| compound | case | method | remark | result |
|---|---|---|---|---|
| non-crystalline In–Ga–Zn oxide with [In]:[Ga]:[Zn] = 1:2:1 | O atom (bonded to 1 In and 2 Ga; to 1 In, 2 Ga and 1 Zn without the defect; 2.00 Å from the defect) at an O vacancy (charge +2; the missing O was bonded to 1 In and 2 Ga; nearest metals Ga at 2.1 Å, Ga at 2.3 Å, In at 3.2 Å, In at 3.4 Å and Ga at 3.5 Å) | HSE06 on r2SCAN geometries | such values missed their lab check; a learned potential made the glass; the structure isn't a minimum in HSE06; includes a lasting rearrangement of the glass | ¹⁷O NMR quadrupolar coupling parameter C_Q -3.88 MHz |
| amorphous InZnO_x (In/Zn = 5/1) | O atom (bonded to 4 In at 2.14 to 2.39 Å), defect-free, quenched sample 6 | r2SCAN with semicore states | such values missed their lab check; a learned potential made the glass | ¹⁷O NMR quadrupolar coupling parameter C_Q 2.12 MHz |
| amorphous In-Ga-Zn oxide (In:Ga:Zn = 5:1:6) | O atom (bonded to 2 In, 1 Ga and 1 Zn; 3.07 Å from the defect) at an O vacancy (charge 0; the missing O was bonded to 3 In; nearest metals In at 1.5 Å, In at 2.2 Å, In at 2.6 Å, In at 3.5 Å and Zn at 3.5 Å) | r2SCAN | such values missed their lab check; a learned potential made the glass; includes a lasting rearrangement of the glass | ¹⁷O NMR quadrupolar coupling parameter C_Q 4.02 MHz; asymmetry parameter of the nuclear quadrupole interaction 0.73 |
| amorphous GaZnO_x (Ga/Zn = 1/2) | O atom (bonded to 1 Ga and 2 Zn at 1.81 to 1.94 Å), defect-free, quenched sample 3 | LAK on r2SCAN geometries | such values missed their lab check; a learned potential made the glass | ¹⁷O NMR quadrupolar coupling parameter C_Q 4.39 MHz |
| non-crystalline In–Ga–Zn oxide with [In]:[Ga]:[Zn] = 3:2:1 | O atom (bonded to 1 Ga and 2 Zn at 1.84 to 1.92 Å), defect-free, quenched sample 4 | r2SCAN with semicore states | such values missed their lab check; a learned potential made the glass | ¹⁷O NMR quadrupolar coupling parameter C_Q 5.30 MHz |
| amorphous GaZnO_x (Ga/Zn = 5/1) | O atom (bonded to 3 Ga and 1 Zn; 3.70 Å from the defect) at interstitial H (charge -1; as H on metal; nearest metals Ga at 1.5 Å, Ga at 2.4 Å, Ga at 2.6 Å, Ga at 3.0 Å and Ga at 3.1 Å) | r2SCAN | such values missed their lab check; a learned potential made the glass; usually not the lowest form at this charge | ¹⁷O NMR quadrupolar coupling parameter C_Q 3.50 MHz; asymmetry parameter of the nuclear quadrupole interaction 0.81 |
| non-crystalline In–Ga–Zn oxide with [In]:[Ga]:[Zn] = 1:1:2 | O atom (bonded to 2 Ga and 1 Zn; 3.62 Å from the defect) at an O vacancy with one H 3.7 Å away (charge -1; as H on metal; the missing O was bonded to 2 Ga and 1 Zn; the metals nearest to the vacant site are Zn at 1.4 Å, In at 1.9 Å, Zn at 2.3 Å, Ga at 3.0 Å and Zn at 3.3 Å) | HSE06 on r2SCAN geometries | such values missed their lab check; a learned potential made the glass; metals trap two of the electrons, and in HSE06 such forms are almost never as stable as charge +1 | ¹⁷O NMR quadrupolar coupling parameter C_Q 5.24 MHz |
| non-crystalline In–Ga–Zn oxide with [In]:[Ga]:[Zn] = 2:1:1 | O atom (bonded to 2 In and 2 Zn; 3.28 Å from the defect) at interstitial H (charge -1; as H on metal; nearest metals In at 1.8 Å, Ga at 1.9 Å, Ga at 2.7 Å, Ga at 3.2 Å and In at 3.2 Å) | LAK on r2SCAN geometries | such values missed their lab check; a learned potential made the glass; the structure isn't a minimum in HSE06; usually not the lowest form at this charge; includes a lasting rearrangement of the glass; the sign means little, as η is near 1 | ¹⁷O NMR quadrupolar coupling parameter C_Q 2.00 MHz |
| non-crystalline In–Ga–Zn oxide with [In]:[Ga]:[Zn] = 4:1:1 | O atom (bonded to 4 In at 2.13 to 2.31 Å), defect-free, quenched sample 6 | r2SCAN with semicore states | such values missed their lab check; a learned potential made the glass | ¹⁷O NMR quadrupolar coupling parameter C_Q 2.25 MHz |
| amorphous GaZnO_x (Ga/Zn = 1/1) | O atom (bonded to 1 Ga and 2 Zn; to 1 Ga and 3 Zn without the defect; 2.36 Å from the defect) at interstitial H (charge +1; as a hydroxyl; nearest metals Ga at 2.4 Å, Zn at 2.6 Å, Ga at 2.7 Å, Zn at 2.9 Å and Ga at 3.1 Å) | HSE06 on r2SCAN geometries | such values missed their lab check; a learned potential made the glass | ¹⁷O NMR quadrupolar coupling parameter C_Q 5.00 MHz |
| amorphous InZnO_x (In/Zn = 1/5) | O atom (bonded to 4 Zn; 3.18 Å from the defect) at interstitial H (charge +1; as a hydroxyl; nearest metals Zn at 2.3 Å, Zn at 2.4 Å, Zn at 2.6 Å, Zn at 2.7 Å and Zn at 2.8 Å) | LAK on r2SCAN geometries | such values missed their lab check; a learned potential made the glass; includes a lasting rearrangement of the glass | ¹⁷O NMR quadrupolar coupling parameter C_Q -1.80 MHz |
| amorphous InGaO_x (In/Ga = 1/2) | O atom (of a hydroxyl; neighbours Ga at 1.93 Å (which has 5 O), In at 2.41 Å (7 O); H at 0.971 Å; 0.97 Å from the defect) at interstitial H (charge +1; as a hydroxyl; nearest metals Ga at 2.3 Å, In at 2.7 Å, Ga at 3.1 Å, In at 3.3 Å and Ga at 3.3 Å) | LAK on r2SCAN geometries | such values missed their lab check; a learned potential made the glass; the sign means little, as η is near 1 | ¹⁷O NMR quadrupolar coupling parameter C_Q -6.57 MHz; asymmetry parameter of the nuclear quadrupole interaction 0.86 |